Formula  Symmetry  Case  Functional  Remark  Result
niobium disilicide  No. 180  Cd diffusion by exchange with a vacancy, on Si's site, paired with a vacancy of Si, rich limits set by the pure elements or spontaneous vacancies, ignoring other compounds  PBEsol on r²SCAN geometries  the same calculation in r2SCAN missed its lab check; diffusion in real samples may be far faster  activation energy of diffusion with equilibrium vacancies (Nb-rich) 2.52 eV; activation energy of diffusion with equilibrium vacancies (Si-rich) 3.51 eV
β-Si3N4(0001) with 6.0 Si-H and 6.0 NH per nm²  -  etch step (*N)2(*NH)SiH + HF(g) + H2O(g) → (*N)(*NH)SiHF + *NH + H2O(g) (HF breaking the Si-N back bond (to *N), with H2O as the proton's relay), 1.50 nm² cell  HSE06-D3(BJ)//r²SCAN+rVV10 with a CCSD(T) cluster correction  not checked against measurements; a better way to the gas may need less  desorption energy of the gaseous product 0.28 eV